Simulation summary

Formula & Symmetry & System & Functional & Isotropic principal value of the elastic dipole (positive if it expands the crystal) (charge +2, Fermi level at the valence band top) [eV] \\
\hline
zinc blende GaAs & F-43m & Sb_Ga center, most stable configuration of each charge state & hybrid DFT (HSE06) & 7.2 \\